TiN [P63/mmc], started as wurtzite by DFT-PBEsol → phonon contribution to the basal-plane electrical resistivity at 300 K 23.25 μΩ·cm, phonon contribution to the c-axis resistivity at 300 K 11.52 μΩ·cm, electron-phonon mass enhancement parameter λ 0.694, electron mean free path λ (300 K) 5.448 nm; vs lab value: TiN (fcc, Fm-3m): resistivity = 21.7 μΩ cm (293 K); TiN (rock-salt, Fm-3m): resistivity = 25 μΩ cm
VMoSi2C4 [P3m1, no. 156] by DFT-PBEsol (remark: doubtful) → phonon contribution to the basal-plane electrical resistivity at 300 K 300.9 μΩ·cm, phonon contribution to the c-axis resistivity at 300 K 220.4 μΩ·cm, electron-phonon mass enhancement parameter λ 1.978, electron mean free path λ (300 K) 0.837 nm
TaHfW3 [I4mm, no. 107], using the TaNbW3 cell parameters by DFT-r2SCAN → phonon contribution to the basal-plane electrical resistivity at 300 K 8.464 μΩ·cm, phonon contribution to the c-axis resistivity at 300 K 15.48 μΩ·cm, electron-phonon mass enhancement parameter λ 0.452, electron mean free path λ (300 K) 8.223 nm
TiAgIn [P63/mmc, no. 194] by DFT-r2SCAN (remark: doubtful: a missing or small moment may come from starting with too little spin, or none) → phonon contribution to the basal-plane electrical resistivity at 300 K 95.68 μΩ·cm, phonon contribution to the c-axis resistivity at 300 K 19.92 μΩ·cm
Sr2NaLaIr [P4/mmm, no. 123], using the Sr2CaLaIr cell parameters by DFT-r2SCAN → phonon contribution to the basal-plane electrical resistivity at 300 K 32.09 μΩ·cm, phonon contribution to the c-axis resistivity at 300 K 34.13 μΩ·cm, electron-phonon mass enhancement parameter λ 0.214, electron mean free path λ (300 K) 9.149 nm
ZrAg5Sb [P4/mmm] by DFT-r2SCAN → phonon contribution to the basal-plane electrical resistivity at 300 K 41.95 μΩ·cm, phonon contribution to the c-axis resistivity at 300 K 61.54 μΩ·cm, electron-phonon mass enhancement parameter λ 0.764, electron mean free path λ (300 K) 3.154 nm
LaZn3Si [I4mm, no. 107], using the LaZn3Al cell parameters by DFT-r2SCAN → phonon contribution to the basal-plane electrical resistivity at 300 K 22.72 μΩ·cm, phonon contribution to the c-axis resistivity at 300 K 29.57 μΩ·cm, electron-phonon mass enhancement parameter λ 0.427, electron mean free path λ (300 K) 7.884 nm
BaPtCuZn [R3m, no. 160] by DFT-r2SCAN → phonon contribution to the basal-plane electrical resistivity at 300 K 18.44 μΩ·cm, phonon contribution to the c-axis resistivity at 300 K 80.79 μΩ·cm, electron-phonon mass enhancement parameter λ 0.383, electron mean free path λ (300 K) 8.503 nm
Nb4ZnSiC2 [P-6m2, no. 187] by DFT-r2SCAN → phonon contribution to the basal-plane electrical resistivity at 300 K 81.28 μΩ·cm, phonon contribution to the c-axis resistivity at 300 K 100.1 μΩ·cm, electron-phonon mass enhancement parameter λ 0.477, electron mean free path λ (300 K) 4.007 nm
Mg2Pd3Sn2 [R3m] by DFT-r2SCAN → phonon contribution to the basal-plane electrical resistivity at 300 K 11.38 μΩ·cm, phonon contribution to the c-axis resistivity at 300 K 15.93 μΩ·cm, electron-phonon mass enhancement parameter λ 0.403, electron mean free path λ (300 K) 11.01 nm
HfZrMoGa [P4mm] by DFT-r2SCAN → phonon contribution to the basal-plane electrical resistivity at 300 K 21.99 μΩ·cm, phonon contribution to the c-axis resistivity at 300 K 44.44 μΩ·cm, electron-phonon mass enhancement parameter λ 0.430, electron mean free path λ (300 K) 5.833 nm
BaSrPt [I4mm] by DFT-r2SCAN → phonon contribution to the basal-plane electrical resistivity at 300 K 68.99 μΩ·cm, phonon contribution to the c-axis resistivity at 300 K 42.62 μΩ·cm, electron-phonon mass enhancement parameter λ 0.373, electron mean free path λ (300 K) 9.287 nm